formula, space group, theory, result, observed
Ba3GeTe4, Pm-3m, PBEsol, calculated density 5.272 g/cm^3; mean NN distance 3.396 Å; a 6.793 Å; average Te-site bond length (6 nearest neighbors) 3.396 Å, -
LiAuPbAl, F-43m, PBEsol, calculated density 9.131 g/cm^3; mean NN distance 2.958 Å; a 6.831 Å; average Pb-site bond length (8 nearest neighbors) 2.958 Å, -
RbAlH4, I-4m2, PBEsol, calculated density 1.971 g/cm^3; c-axis lattice parameter 4.134 Å, -
hexagonal boron arsenide (BAs), P63/mmc, rev-vdW-DF2, calculated density 3.892 g/cm^3; mean NN distance 1.956 Å; a 3.388 Å; c-axis lattice parameter 7.358 Å; average As-site bond length (3 nearest neighbors) 1.956 Å, "BAs (zincblende, F-43m): density = 5.22 g/cm³ (300 K)"
monoclinic ZrGeSiO6, P2, r²SCAN, calculated density 2.919 g/cm^3; mean NN distance 1.693 Å; a 5.311 Å; unit cell dimension b 6.125 Å; c-axis lattice parameter 5.652 Å; angle between the a and c axes of the conventional cell 117.0 degrees, -
Ta4Si3Ge, Pmmm, PBE, calculated density 11.32 g/cm^3; mean NN distance 2.598 Å; a 3.576 Å; unit cell dimension b 4.747 Å; c-axis lattice parameter 7.607 Å; average Ta-site bond length (12 nearest neighbors) 2.875 Å, -
orthorhombic Cu2PbP2Cl2, Fmm2, PBE+D3(BJ), calculated density 5.029 g/cm^3; mean NN distance 2.326 Å; a 6.680 Å; unit cell dimension b 6.760 Å; c-axis lattice parameter 13.66 Å; average Pb-site bond length (4 nearest neighbors) 2.810 Å, -
ZnGeO3, R3m, r2SCAN+D3(BJ), calculated density 5.425 g/cm^3; mean NN distance 1.909 Å; a 3.073 Å; c-axis lattice parameter 20.89 Å; average Ge-site bond length (6 nearest neighbors) 1.985 Å, -